Within r2SCAN+rVV10, antipolar o-Hf0.5Zr0.5O2 (Pbca) with 3.12% of cation sites occupied by Ba and 3.12% by W (zero pressure, one Hf15Zr15BaWO64 SQS) is found to have an effective coordination number of barium of 7.0, a mean Ba bond length of 2.503 angstrom, an effective coordination number of hafnium of 6.8, a mean Hf bond length of 2.136 angstrom, an effective coordination number of zirconium of 6.7 and a mean Zr bond length of 2.147 angstrom.